formula & space group & system & functional & remark & result \\
\hline
MgGa2SiN4 & I-42m & Mg on Ga's site, in the growth that favours it most & r2SCAN with HSE06 band edges & further charges may be stable & E$_{f}$(q = 0, E$_{F}$ = E$_{VBM}$) 1.99 eV; E$_{f}$(q = -1, E$_{F}$ = E$_{VBM}$) 2.77 eV \\
LuV$_{0.25}$Co$_{0.75}$O$_{3}$ & No. 62 & random alloy & r2SCAN+U & - & mean magnitude of m$_{s}$(Co) inside atomic spheres 0.17 μ_B; mean magnitude of m$_{s}$(V) inside atomic spheres 1.25 μ_B \\
NaClO$_{4}$·2H$_{2}$O & No. 2 & - & HSE06 & - & computed monolayer energy gap 7.58 eV \\
InSn$_{3}$Se$_{6}$ & No. 11 & - & r2SCAN+rVV10 & - & stacking period per layer in the parent crystal 11.20 angstrom; closest interlayer contact distance 3.63 angstrom \\
MgVO$_{3}$ (010) & No. 63 & terminated by O over MgV & r2SCAN+U & - & magnetization integrated within the sphere around each topmost V atom 0.69 μ_B \\
zinc-blende ZnS & F-43m & Sb on S's site, in the growth that favours it most & r2SCAN with HSE06 band edges & - & E$_{f}$(q = +3, E$_{F}$ = E$_{VBM}$) 0.93 eV; E$_{f}$(q = +2, E$_{F}$ = E$_{VBM}$) 0.57 eV; E$_{f}$(q = +1, E$_{F}$ = E$_{VBM}$) 0.85 eV; E$_{f}$(q = 0, E$_{F}$ = E$_{VBM}$) 1.75 eV; E$_{f}$(q = -1, E$_{F}$ = E$_{VBM}$) 3.38 eV \\
Zr$_{5}$Ga$_{3}$ (10$\bar{1}$1) & No. 193 & terminated by 2 Zr over Ga & r2SCAN & - & E$_{vac}$ − E$_{F}$ 3.44 eV \\
AgIn$_{3}$P$_{2}$Te$_{2}$ & No. 115 & - & r2SCAN+rVV10 with HSE06 band edges & - & p-type doping limit above the VBM 0.01 eV; n-type pinning energy below the conduction band minimum 0.14 eV \\